Calculated properties

Task: estimate the r2SCAN+rVV10 with HSE06 band edges result for the 2D heterostructure WSeS/HfNBr.
Answer: CBO (WSeS relative to HfNBr) 0.0191 eV

Task: estimate the r2SCAN+rVV10 with HSE06 band edges result for the 2D heterostructure SnS/SnSb$_{2}$Te$_{4}$.
Answer: CBO (SnS relative to SnSb$_{2}$Te$_{4}$) 1.41 eV

Q: What does r2SCAN+rVV10 with HSE06 band edges give for the 2D heterostructure SnS/SiH?
A: The CBO (SnS relative to SiH) is -0.300 eV.

Task: estimate the r2SCAN+rVV10 with HSE06 band edges result for BN on phosphorene.
Answer: CBO (BN relative to phosphorene) 2.75 eV

Task: estimate the r2SCAN+rVV10 with HSE06 band edges result for the 2D heterostructure CF/PtS$_{2}$.
Answer: CBO (CF relative to PtS$_{2}$) 0.218 eV

Q: What does r2SCAN+rVV10 with HSE06 band edges give for the 2D heterostructure CdCl$_{2}$/SnSe$_{2}$?
A: The CBO (CdCl$_{2}$ relative to SnSe$_{2}$) is 1.50 eV.

Task: estimate the r2SCAN+rVV10 with HSE06 band edges result for the 2D heterostructure CH/BiITe.
Answer: CBO (CH relative to BiITe) 3.53 eV

Q: What does r2SCAN+rVV10 with HSE06 band edges give for the 2D heterostructure SnS/Bi$_{2}$Se$_{3}$ (remark: unreliable, as it has next to no gap)?
A: The CBO (SnS relative to Bi$_{2}$Se$_{3}$) is 2.20 eV.